Calculated properties

a-Ga-Zn-O (cation ratio Ga:Zn = 2:1), Ga atom (bonded to 4 O at 1.82 to 1.93 Å), non-defective cell, melt-quench realization 6 / LAK on r2SCAN geometries (remark: such values missed their lab check; a learned potential made the glass) / ⁷¹Ga quadrupolar coupling constant C_Q -20.7 MHz
α-gallium(III) nitride, B-Fe pair (BGa–FeGa), ground-state structure at each charge state q / HSE06 hybrid DFT (remark: not checked against measurements) / formation energy relative to the unstrained crystal at -1.5% hydrostatic volume strain, charge +1, Fermi energy at the valence band edge -133 meV / formation energy relative to the unstrained crystal at +1.5% hydrostatic volume strain, charge +1, Fermi energy at the valence band edge 119 meV / formation enthalpy change of the defect in charge state +1 with +2% equibiaxial strain in the (001) plane, Fermi energy at the valence-band edge 206 meV / strain-induced shift in formation energy for the lowest-energy defect orientation, uniaxial stress along [100], -1% strain, q = +1, EF = E_VBM -40 meV / strain-induced shift in formation energy for the lowest-energy defect orientation, uniaxial stress along [100], +1% strain, q = +1, EF = E_VBM 17 meV
α-cristobalite SiO2(101) with 4.9 single silanols per nm², reaction Ge-O-H* + AlMe3 → Ge-O-AlMe2* + CH4 (next cycle's ligand exchange; following O-H* + GeCl4 → O-GeCl3* + HCl and then O-GeCl3* + H2O → O-GeCl2(OH)* + HCl and then O-GeCl2(OH)* + H2O → O-GeCl(OH)2* + HCl and then O-GeCl(OH)2* + H2O → O-Ge(OH)3* + HCl; the grafted Ge is bonded to one O of the surface), 1.63 nm² cell / transition-state theory on HSE06-D3(BJ)//r2SCAN+rVV10 with a CCSD(T) cluster correction (remark: r2SCAN+rVV10 missed its lab check on barriers) / common logarithm of the reaction rate in s⁻¹ per open site under 1 Torr of reactant gas at 400 °C 4.4 / log10 of the rate constant (s⁻¹) for reaction from the adsorbed state at 100 °C 5.4 / log10 of the rate constant (s⁻¹) for reaction from the adsorbed state at 200 °C 7.0 / log10 of the rate constant (s⁻¹) for reaction from the adsorbed state at 300 °C 8.1 / log10 of the rate constant (s⁻¹) for reaction from the adsorbed state at 400 °C 8.9
CH3OH adsorbed on a (110) molybdenum surface already carrying 2.3 acetylacetonate groups per square nanometer, 1.75 nm² cell, acac: acetylacetonate / r2SCAN+rVV10//rev-vdW-DF2 (remark: the same calculation in rev-vdW-DF2 missed its lab check on clean surfaces; the layer has a lower arrangement that the search missed) / energy of adsorption (negative = exothermic) -1.10 eV
borosilicate glass with an atomic ratio B:Si = 4:15 (modeled as Si30B8O72), one HF molecule, at one cell's bottleneck, in a ring of 8 Si and 8 O atoms, centred 2.22 Å from the nearest atom of the undisturbed glass, closest contact H to O 1.70 Å / PBE0-D3(BJ) on r2SCAN+rVV10 geometries (remark: not checked against measurements; the glass is a bond-switching model) / activation energy for permeation, from the gas phase to the top of the easiest path through the glass 0.10 eV / activation energy for diffusion, from the most stable site to the top of the easiest path through the glass 0.58 eV
atomic hydrogen adsorbed on iridium (211) with fluorine preadsorbed at 12.8 atoms/nm², slab area 1.09 × 10⁻¹⁴ cm² per cell / rev-vdW-DF2 / sum of net atomic Bader charges over the adsorbate -0.02 e / adsorption-induced work function change 0.03 eV / ω_max of the adsorbate (harmonic) 1581 cm-1
amorphous LaAlO3, reaction Al-O + CH3OH → Al-OCH3 + H-O of one molecule with one Al-O bond, at one 1.81 Å bond picked as typical, with the attacked Al bonded to 4 O, and the leaving O to 2 Al and 2 La at angles of 94°, 97° and 158° to the bond / rev-vdW-DF2 on r2SCAN+rVV10 geometries (remark: not checked against measurements; a learned potential made the glass; other bonds change too; the search is unsure in glasses with a metal) / energy of the unreacted molecule adjacent to the bond vs. the isolated molecule and guest-free glass 2.11 eV
amorphous 1:4:1 indium-gallium-zinc oxide, O atom (neighbours Ga at 1.82 Å (which has 4 O), Ga at 1.84 Å (4 O), Ga at 2.11 Å (5 O)), pristine, quenched model 2, 1 eV broadening, energies calibrated against the measured ZnO peak / LAK with a full core hole on r2SCAN geometries (remark: such values missed their lab check; a learned potential made the glass) / O K-edge onset energy (σ = 0.25 Mb) 532.30 eV / center of gravity of the O K-edge absorption from 528 to 548 eV 538.55 eV / X-ray absorption peak energy Ep (O K edge, 1st of 2 peaks) 534.2 eV / O K-edge NEXAFS peak energy (2nd peak out of 2) 538.1 eV
4H-carborundum, Be-Ti pair (BeSi–TiSi), 4H polytype, charge -1, spin 1/2, on the hexagonal site of Si and the quasi-cubic site of Si, about C1 symmetry, nucleus: C with 4 Si at 1.88 to 1.90 Å, 2.96 Å from the atom with the most spin / r2SCAN on HSE06 geometries (remark: in a test radical the isotropic part was over 25% off the all-electron value) / A_iso(¹³C) 14.6 MHz / ¹³C anisotropic hyperfine parameter b (A∥ = a + 2b) 4.84 MHz
hexagonal La2O3(0001) with 3.3 HF nm⁻² adsorbed on the initially clean surface, periodic surface cell, 1.20 nm² in area / r2SCAN+rVV10 (remark: a rebuilt layer, which a real surface needn't reach; from a provisional projection) / baseline mean ICOHP per surviving O–La back bond, prior to modification, surface O that goes on to bond 1 added H -4.56 eV / ⟨ICOHP⟩ of intact O–La backbonds, after modification, surface O with 1 added H -2.42 eV
bare monoclinic-phase HfO2 (-111) substrate, F atom (in F5W; bonded to W; 2.8 Å above the adsorbate-free surface's top heavy atom) of the adsorbed product of the step WF6 → WF5* + F*, areal coverage of 0.76 per square nanometer / r2SCAN ΔSCF on r2SCAN+rVV10 geometries (remark: not checked against measurements; the product may have lower forms) / F 1s binding energy shift relative to F bonded to W in gas-phase WF6 -3.32 eV / ΔBE_initial(F 1s) vs. F bonded to W in WF6(g) -1.91 eV / final-state relaxation contribution to the F 1s chemical shift from fluorine bonded to tungsten in the free WF6 molecule -1.41 eV
hydroxylated (0001) surface of α-Al2O3 with a bridging OH density of 15.3 nm⁻², W atom (in C10H24N3W; bonded to 3 N, and to 3 O of the surface) of the adsorbed product of the step O-H* + W(NtBu)2(NMe2)2 → O-W(NtBu)2(NMe2)* + HNMe2, areal coverage of 0.73 per square nanometer / PBEsol ΔSCF on r2SCAN+rVV10 geometries (remark: not checked against measurements; the product may have lower forms; less sure for a transition metal in a compound) / core-level W 4f7/2 binding-energy shift (relative to W bonded to 4 N in gaseous W(NtBu)2(NMe2)2) -1.01 eV
Mo3Al (Pm-3n), Ar trapped at a vacancy of Al, Ar next to 12 Mo, including the vacancy's formation, Ar taken from Ar gas, removed Al referred to the pure element / r2SCAN meta-GGA (remark: not checked against measurements) / dissolution energy neglecting zero-point vibrations 10.31 eV / solution energy E_sol including zero-point energy 10.33 eV
reaction Rh(acac)3* → Rh(acac)2* + acac* on Rh(211) predosed with 1.1 acac per nm², 1.78 nm² cell, acac: acetylacetonate / harmonic transition-state theory on r2SCAN+rVV10//rev-vdW-DF2 (remark: the same calculation in rev-vdW-DF2 missed its lab check on clean surfaces' barriers; any barrier to entering the layer is left out; DFT didn't follow the whole path; the slab's lower magnetic state isn't used; may be too fast, as any rise to the separated fragments isn't counted) / log10 of the reactive sticking coefficient at 300 °C, neglecting site blocking by the layer 0.0
Si36F8O68 model of FSG (SiOF) containing 7 atom % F, reaction Si-O + HBr → Si-Br + H-O of one molecule with one Si-O bond, at a typical Si–O–Si linkage of 142°, breaking bond 1.62 Å, target Si bonded to 4 O, leaving O to 2 Si / PBE0-D3(BJ) on r2SCAN+rVV10 geometries (remark: not checked against measurements; the glass is a bond-switching model) / energy of the unreacted molecule adjacent to the bond vs. the isolated molecule and guest-free glass -0.44 eV
tetragonal ordered Ga0.5Al0.5Sb (P-4m2), Hf on the Ga site (HfGa), alloy with an ordered atomic arrangement / DD-RSH-CAM (remark: this method missed its lab check on levels) / ZPL (h⁺ capture at q = 0) 0.80 eV / relaxation energy for hole capture in charge state 0 0.07 eV / photoluminescence peak energy for radiative recombination of a valence-band hole with the defect in charge state 0 0.73 eV / emission bandwidth at 300 K for hole capture by a center of charge 0 0.14 eV
amorphous 3:1:1 indium-gallium-zinc oxide, O atom (bonded to 3 In at 2.02 to 2.08 Å), non-defective cell, melt-quench realization 5 / r2SCAN with semicore states (remark: such values missed their lab check; a learned potential made the glass) / electric quadrupole coupling constant C_Q of the O-17 nucleus 4.92 MHz
fluorinated bixbyite In2O3(111) with 3.4 F/nm², ligand transfer F* + AlCl(CH3)2 → CH3* + AlFCl(CH3), which hands CH3 to a top In atom (originally bonded to 3 O and 3 F; already with 1 CH3 in place of as many F), periodic surface cell, 1.78 nm² in area / rev-vdW-DF2//r2SCAN+rVV10 (remark: not checked against measurements; the reagent may bind far more strongly at the surface's O) / reactant adsorption energy before reaction (negative means binding) -2.04 eV
trigonal Ta2C (ditantalum carbide) (P-3m1), Ti in an interstitial position (Ti_i) / PBEsol on r2SCAN geometries (remark: not checked against measurements; a lower, disordered structure isn't counted) / solution energy of Ti relative to bulk Ti 6.57 eV
amorphous InGaZnO4 (cooled at 3 K/ps), O atom (bonded to 2 Ga and 1 Zn; 3.09 Å from the defect) at an O vacancy with one H 2.2 Å away (charge -1; as H on metal; the missing O was bonded to 2 Ga and 1 Zn; the metals nearest to the vacant site are Ga at 1.6 Å, Ga at 1.6 Å, Zn at 2.1 Å, Ga at 3.2 Å and Zn at 3.4 Å) / r2SCAN meta-GGA (remark: not checked against measurements; a learned potential made the glass; metals trap two of the electrons, and in HSE06 such forms are almost never as stable as charge +1; without the cell's charged background, about 0.2 eV higher per unit of positive charge; with the core hole its sign may differ) / O 1s binding energy shift in the initial-state approximation, relative to the O mean in the pristine film 0.06 eV / initial-state chemical shift of the O 1s XPS binding energy from the same atom's defect-free value 0.04 eV
a-In-Ga-O (cation ratio In:Ga = 2:1), Ga atom (bonded to 5 O; 3.35 Å from the defect) at an O vacancy holding two H (charge 0; as two H on metals; the missing O was bonded to 2 In and 2 Ga; nearest metals Ga at 2.0 Å, Ga at 2.0 Å, In at 2.6 Å, In at 2.6 Å and Ga at 3.5 Å) / LAK on r2SCAN geometries (remark: such values missed their lab check; a learned potential made the glass) / ⁷¹Ga quadrupolar coupling constant C_Q -23.5 MHz
monoclinic ZrO2 (P21/c), Ca on Zr's site, charge -1, spin 1/2, about C1 symmetry, nucleus: Zr with 7 O at 2.05 to 2.26 Å, 4.77 Å from the atom with the most spin / HSE06 hybrid DFT (remark: this charge is never the stable one; the isotropic part is numerically unsure by about 3 MHz; the isotropic part lacks core polarization) / isotropic hyperfine parameter a for zirconium-91 -1.24 MHz
Ru at the Σ9 symmetric tilt GB in fcc Cu with boundary plane (114) and tilt axis [1-10], on Cu sites, solute coverage 0.92 atoms/nm² / r2SCAN meta-GGA (remark: a lower structure may exist) / nearest-neighbor Ru-Cu distance (shortest) 2.56 Å / q_Bader(Ru solute) -0.20 e / additional expansion perpendicular to the boundary plane vs. the clean boundary 0.01 Å
adsorbate-free Al(111), band of the antisymmetric C-H stretch of CH3 bonded to Si (the lower in wavenumber of 2 such; 4 modes per cell) at the reacting site after the step SiMe3(NMe2) → SiMe3* + NMe2*, computational cell 1.1 nm² in area / r2SCAN+rVV10 (remark: not checked against measurements; the product may have lower forms) / integrated IR absorption intensity per cell, polarised along the surface normal 18 km/mol
sinoite (disilicon dinitride oxide), N-N pair (NO–NO), charge +2, atom: O with 2 Si at 1.63 Å, 3.3 Å from the defect / PBEsol ΔSCF on r2SCAN geometries (remark: such values missed their lab check) / O 1s core-level binding energy shift from the defect-free crystal 1.12 eV
[NiCl(H2O)5]2+ in water, octahedrally coordinated, doublet spin state / B3LYP-D4/C-PCM with no outer waters (remark: spin-contaminated) / max. harmonic vib. freq. 3787 cm-1
tetragonal ordered Mg0.5Zn0.5Se (P-4m2), Li in an interstitial position (Li_i), ordered alloy, at the chemical-potential limit that minimizes the defect formation energy, μ_Li = -1.3 eV referenced to the element / r2SCAN+rVV10 with HSE06 band edges (remark: a lower state may be missing; not checked against measurements) / E_f(q = +1, EF = E_VBM) -1.42 eV / formation energy with the Fermi level at midgap 0.05 eV
adsorbate-free Pt(111), surface Pt atom (bonded to 9 Pt, and to W of the adsorbate; 0.3 Å above the adsorbate-free surface's top heavy atom) beside the adsorbed product of the step WF6 → WF5* + F*, areal coverage of 0.94 per square nanometer / r2SCAN on r2SCAN+rVV10 geometries (remark: the program warned about the relaxation's electronic state; the product may have lower forms) / initial-state Bader charge of Pt (no core hole) -0.32 e / Q_Bader of Pt (final state, incl. core-hole charge) -0.26 e
O dangling bond with a single Si back-bond near the SiO2/Si(110) interface, 5.7 Å into the amorphous SiO2 from interface 1, total charge 0, reaction: O-H + H′2 → O-H′ + HH′ / HSE06 + transition-state theory with a kT/h prefactor (remark: one path at one site in one model; this method missed its lab check) / lg(kf/s⁻¹), ZPE-corrected, at 125 °C -21.9 / lg(kf/s⁻¹), ZPE-corrected, at 400 °C -7.5 / log10 kr (s⁻¹, ZPE-corrected, T = 125 °C) -22.0 / log10 kr (s⁻¹, ZPE-corrected, T = 400 °C) -7.5
the reaction Ru(cymene)(chd)* → Ru(cymene)* + chd* on Ru(0001) precovered with 3.8 NH per nm², 1.59 nm² cell, chd: 1,3-cyclohexadiene, cymene: p-cymene / harmonic transition-state theory on RPBE//rev-vdW-DF2 (remark: the path may rise further; any barrier to entering the layer is left out; only an estimate, as no saddle converged; may be too fast, as any rise to the separated fragments isn't counted) / log10 of the reactive sticking coefficient at 300 °C, neglecting site blocking by the layer -28.4
bare (010) surface of NiSi (space group Pnma, b < a and b < c), Cl atom (bonded to Si, and to Ni of the surface) of intact adsorbed SiCl2, areal coverage of 0.89 per square nanometer / r2SCAN ΔSCF on r2SCAN+rVV10 geometries (remark: its lab check passed, but had no case like this; the thin slab distorts; the surface is metastable, as it has a lower form; at best metastable, as a reacted form is lower) / BE(Cl 2p3/2) relative to the Fermi edge with single-line experimental calibration 199.23 eV
a-In-Zn-O (cation ratio In:Zn = 1:1), O atom (bonded to 1 In and 3 Zn; 3.65 Å from the defect) at interstitial H (charge -1; as H on metal; nearest metals Zn at 1.7 Å, Zn at 1.7 Å, Zn at 2.1 Å, In at 3.4 Å and Zn at 3.5 Å) / r2SCAN meta-GGA (remark: not checked against measurements; a learned potential made the glass; usually not the lowest form at this charge; includes a lasting rearrangement of the glass; without the cell's charged background, about 0.2 eV higher per unit of positive charge; with the core hole its sign may differ) / O 1s binding energy shift in the initial-state approximation, relative to the O mean in the pristine film -0.58 eV / initial-state chemical shift of the O 1s XPS binding energy from the same atom's defect-free value -0.49 eV